{"compound": "scheelite-type VYO4", "system": "vanadium-site cobalt, on 1 of 4 sublattice sites", "method": "PBEsol", "remark": "doubtful", "theoretical largest energy gap near the Fermi level [eV]": 0.564, "measured": "undoped VYO4 (I41/amd): band gap 3.8 eV"}
{"compound": "hexagonal PdRhAs", "space_group": "#189", "method": "PBEsol", "remark": "without LO-TO splitting", "highest phonon wavenumber at q = 0 (without LO–TO splitting) [cm-1]": 266}
{"compound": "tetragonal Sn3CuPd12", "space_group": "#123", "system": "neutral copper-on-palladium antisite (site 2 of 5), 32-atom supercell, elemental reference states", "method": "PET-OMat-S (machine-learned potential)", "defect formation enthalpy ΔHf [eV]": 0.45}
{"compound": "Nb7Mo", "space_group": "I4/mmm", "system": "W substituting for Mo, 1 in 4", "method": "PBEsol", "density of states N(E) averaged over approximately EF ± 0.4 eV [states/eV per atom]": 1.243}
{"compound": "InCr3VTe8", "space_group": "R3m", "system": "neutral Te vacancy (next to 2 Cr, 1 In and 1 V), 26-atom cell, from the pure elements", "method": "optB88-vdW", "remark": "doubtful: it includes the strain energy of another functional's geometry", "defect formation enthalpy ΔHf [eV]": 1.31}
{"compound": "rhombohedral In4PSb3(11-20) slab", "space_group": "#160", "system": "thickness t = 11.2 Å", "method": "r2SCAN", "mean nearest-neighbor separation [Å]": 2.717, "film thickness t from the outermost nuclear positions [Å]": 9.910, "minimum atomic pair distance r_min [Å]": 2.510}
{"compound": "Ti2WCo3Ge3", "space_group": "Amm2", "system": "(010) surface, 10.5 Å film", "method": "HSE06", "total magnetic moment per atom [Bohr magnetons per atom]": 0.56}
{"compound": "RbNaMg2P2", "space_group": "P4mm", "system": "As substituting for P (site 2 of 2), 12.5% As", "method": "r2SCAN", "theoretical largest energy gap near the Fermi level [eV]": 1.648, "theoretical energy gap between occupied and unoccupied states [eV]": 1.648}
{"compound": "La4GeAs2", "space_group": "I-42d", "system": "Bi substituting for Ge, 1 in 4", "method": "r2SCAN", "substitution energy E_sub [eV]": -0.12}
{"compound": "Ba2Zn2Se3S", "space_group": "Pm", "method": "MACE-MPA-0 (machine-learned potential)", "polycrystalline shear wave velocity [km/s]": 1.652, "Debye temperature (elastic) [K]": 166.1}
{"compound": "hexagonal AuLaGe", "space_group": "#187", "method": "N12", "remark": "doubtful: it includes the strain energy of another functional's geometry", "formation energy per atom [eV atom⁻¹]": -0.81}
{"compound": "rhombohedral CeCsS2", "space_group": "#166", "method": "rMS-RPBEl", "largest local spin magnetic moment μ_spin [μB]": 0.942}
{"compound": "Ga4As3Sb", "space_group": "I-42m", "system": "neutral Sb vacancy, 40-atom cell", "method": "optB88-vdW", "remark": "doubtful", "cell spin magnetic moment [μB]": 0.484, "largest local spin magnetic moment μ_spin [μB]": 0.049}
{"compound": "trigonal Y2Mg4Ca3(11-20) slab", "space_group": "#164", "system": "thickness t = 11.0 Å", "method": "HSE06", "density of states N(E) averaged over approximately EF ± 0.2 eV [states/eV per atom]": 0.883}
{"compound": "monoclinic InMoO4(001) slab", "space_group": "#14", "system": "thickness t = 3.6 Å", "method": "r2SCAN", "theoretical band-gap energy [eV]": 0.90}
{"compound": "hexagonal GaNi2Ca(10-10) slab", "space_group": "#194", "system": "thickness t = 10.6 Å", "method": "LDA", "WF [eV]": 3.16}
{"compound": "orthorhombic In3Sc2YN6", "space_group": "#47", "system": "nitrogen-site oxygen (next to 2 In and 4 Sc), on 1 of 12 sublattice sites", "method": "r2SCAN", "unit-cell parameter a [Å]": 3.275, "b lattice parameter [Å]": 4.718, "c-axis lattice parameter [Å]": 9.849, "mean dopant-site bond length (CN = 6) [Å]": 2.363, "relative change in volume per atom [%]": 0.733}
{"compound": "LaOH", "space_group": "F-43m", "system": "P substituting for O, 1 in 8", "method": "r2SCAN", "cell spin magnetic moment [μB]": 1, "largest local spin magnetic moment μ_spin [μB]": 0.472}
{"compound": "Ti4Al3", "space_group": "Cmmm", "system": "neutral Al vacancy, 28-atom cell", "method": "HSE06", "density of states N(E) averaged over approximately EF ± 0.4 eV [states/eV per atom]": 0.506}
{"compound": "La2Cu3Si", "space_group": "P63/mmc", "system": "neutral Si vacancy, 36-atom cell", "method": "HSE06", "density of states N(E) averaged over approximately EF ± 0.4 eV [states/eV per atom]": 0.360}
{"compound": "orthorhombic Ti5SiCN3", "space_group": "#44", "method": "PET-MAD-S 1.6 (machine-learned potential)", "formation energy per atom [eV atom⁻¹]": -1.31}
{"compound": "trigonal Zn2Cd2S3Se", "space_group": "#156", "system": "neutral cadmium-on-zinc antisite (next to 4 S), 32-atom supercell, elemental reference states", "method": "LDA", "remark": "doubtful: it includes the strain energy of another functional's geometry", "defect formation enthalpy ΔHf [eV]": 0.02}
{"compound": "La2BiO2", "space_group": "I4/mmm", "system": "neutral O vacancy, 25-atom cell, from the pure elements", "method": "WC", "remark": "doubtful: it includes the strain energy of another functional's geometry", "defect formation enthalpy ΔHf [eV]": 6.27}
{"compound": "Ba3CaAu", "space_group": "R-3m", "system": "La substituting for Ca, 1 in 7", "method": "r2SCAN", "unit-cell parameter a [Å]": 9.112, "c-axis lattice parameter [Å]": 11.19, "mean dopant-site bond length (CN = 12) [Å]": 4.521, "relative change in volume per atom [%]": -0.456}
{"compound": "monoclinic CdAg2O4", "space_group": "#15", "method": "HSE06", "unit-cell parameter a [Å]": 5.905, "c-axis lattice parameter [Å]": 9.984}
{"compound": "orthorhombic Ir2Si", "space_group": "#62", "system": "iridium-site antimony (site 1 of 2), on 1 of 16 sublattice sites", "method": "optB88-vdW", "remark": "doubtful: it includes the strain energy of another functional's geometry", "substitution energy E_sub [eV]": 2.83}
{"compound": "trigonal Bi2La3S", "space_group": "#164", "method": "MACE-MPA-0 (machine-learned potential)", "bulk modulus B0 [GPa]": 51}
{"compound": "triclinic CuGd2S2Te2O14", "space_group": "#2", "system": "neutral oxygen vacancy (site 1 of 7), supercell size: 42 atoms", "method": "HSE06", "theoretical energy gap between occupied and unoccupied states [eV]": 3.865, "cell spin magnetic moment [μB]": 30, "largest local spin magnetic moment μ_spin [μB]": 6.946}
{"compound": "Hf2CN", "space_group": "R3m", "system": "neutral Hf vacancy (next to 3 C and 1 N), 28-atom cell", "method": "PBEsol", "density of states N(E) averaged over approximately EF ± 0.4 eV [states/eV per atom]": 0.242}
{"compound": "orthorhombic AuRh3La2Sb4", "space_group": "#21", "method": "mTASK", "density of states N(E) averaged over approximately EF ± 0.4 eV [states/eV per atom]": 0.403}
{"compound": "orthorhombic BiInTe", "space_group": "#62", "system": "tellurium-site antimony, 12.5% Sb-doped", "method": "r2SCAN", "unit-cell parameter a [Å]": 17.29, "b lattice parameter [Å]": 4.440, "c-axis lattice parameter [Å]": 5.622, "mean dopant-site bond length (CN = 3) [Å]": 2.836, "relative change in volume per atom [%]": -0.357}
{"compound": "trigonal CdNa2STe(11-20) slab", "space_group": "#156", "system": "thickness t = 11.4 Å", "method": "WC", "remark": "doubtful: it includes the strain energy of another functional's geometry", "surface energy σ [J/m2]": 0.36}